First-principles data

ZrCo$_2$BSi (I4mm) by SevenNet-l3i5 (machine-learned potential) => lowest optical phonon at the zone centre (negative if imaginary) 151.5 cm⁻¹
ZnCdSn$_2$O$_6$ (R3) by r2SCAN => lowest optical phonon at the zone centre (negative if imaginary) 98.91 cm⁻¹, mean electronic relative permittivity 4.450, long-wavelength refractive index (mean over directions) 2.110